DFT results

Within r2SCAN+rVV10, Ir(001) on Pb-ended PbTiO3(100) (tetragonal perovskite structure) (remark: this method failed a lab check: a work of adhesion's change between two substrates) is found to have a W_sep of 1.23 J/m^2, a work of adhesion (capped at twice the metal surface energy) of 1.23 J/m^2 and an equilibrium wetting angle θeq of 131 deg. a cubic NiAl(110) contact on monoclinic Ga2O3(100) was studied in r2SCAN+rVV10 with HSE06 band edges (remark: this method failed a lab check: a barrier's change between two metals on one substrate), where its n-type SBH equals 0.09 eV and its p-type SBH equals 4.08 eV. a trigonal Sc2C(01-11)/scheelite-type SrZnF4(101) junction was studied in r2SCAN+rVV10 (remark: this method failed a lab check: work of separation), where its W_sep equals 2.36 J/m^2. a Rh2Si/diamond(110) stack was studied in r²SCAN, where its interfacial energy equals 4.34 J/m^2. a cubic ZnGa2O4(100)/cubic Ir(100) junction was studied in r2SCAN+rVV10 (remark: this method missed its lab check), where its film ε∞,zz (z along the surface normal) equals 3.89. Within r2SCAN+rVV10, NiAl(110) on HfN(001) (rock salt structure) is found to have a W_sep of 2.76 J/m^2, a work of adhesion (capped at twice the metal surface energy) of 2.76 J/m^2, an equilibrium wetting angle θeq of 68 deg and an interface spacing of 2.37 Å. Within r²SCAN, the largely disordered Tl–a-HfSiO4 interface, interfacial oxygen 7 nm⁻² (remark: a learned potential made the glass) is found to have a work function of the separated electrode of 3.490 eV. P31c Si3N4(10-10) on P-3m1 MgO2H2(0001) was studied in r2SCAN+rVV10 with HSE06 band edges, where its valence band offset Ev(Si3N4) − Ev(MgO2H2) equals 3.01 eV and its conduction band offset Ec(Si3N4) − Ec(MgO2H2) equals 2.61 eV.